Simulation summary

Y2NiPd3Ga4 (P-4m2)
functional: r²SCAN
formation energy: -0.76 eV/atom

Y3Ni3In (Cmcm)
functional: r²SCAN
nearest neighbours (Ni–Ni): 2.36 Å
nearest neighbours (Ni–In): 2.69 Å
nearest neighbours (Y–Ni): 2.89 Å

Li$_5$Pt$_2$H$_9$ (I4/mcm)
functional: r²SCAN
gap slope with pressure: -63.2 meV/GPa
theoretical gap slope with log volume: 2.48 eV
theoretical least direct gap slope with log volume: 1.13 eV
hydrostatic bulk modulus: 39.3 GPa

orthorhombic Zr$_2$WO$_4$(PO$_4$)$_2$
functional: r²SCAN
nearest neighbours (P–O): 1.53 Å
nearest neighbours (W–O): 1.77 Å
nearest neighbours (Zr–O): 2.03 Å